DFT results

- AuAg3In (R3m), Mg substituting for In, 1 in 7: BEEF-vdW density of states within about 0.4 eV of the Fermi energy 0.312 states/eV per atom
- Y4AuGaO (P21/m), neutral Au-on-Ga antisite, 28-atom cell: HSEsol density of states within about 0.4 eV of the Fermi energy 0.394 states/eV per atom
- Mg15Sc (P-6m2): SCAN+rVV10 density of states within about 0.4 eV of the Fermi energy 0.473 states/eV per atom
- α-VSr₂O₄ (I4/mmm, tetragonal): vdW-DF2 density of states within about 0.4 eV of the Fermi energy 0.301 states/eV per atom, spin polarization near E_F 74.06 %, maximum local spin moment 0.775 μ_B